Bi2SiS5 (P21, No. 4); r2SCAN+rVV10; magnetization M: 0.0 μB/atom
Cs3In5Si4O14 (P-6m2); r2SCANh; magnetization M: 0.0 μB/atom
Co4ZrHfSi2 (P3m1, No. 156); r²SCAN; magnetization M: 0.0 μB/atom
FeY2Li2S5 (I4/mmm, No. 139); r²SCAN; magnetization M: 0.0 μB/atom
HfZn2GeO6 (Pna21, No. 33); r²SCAN; magnetization M: 0.0 μB/atom
Mn2Ca2As2PH (Cmcm, No. 63); r²SCAN; magnetization M: 0.0 μB/atom
MoCu3O3 (P4mm, No. 99); r²SCAN; magnetization M: 0.0 μB/atom
TiGa2O4 (P2/m, No. 10); r²SCAN; magnetization M: 0.0 μB/atom